α-quartz germanium(IV) oxide (P3₂21), (0001)-oriented surface, d_slab = 9.5 Å
functional: HSE06@PBE
calculated Eg^dir: 5.463 eV
experiment: bulk GeO2 (hexagonal, quartz type, P3121): band gap 6.6 eV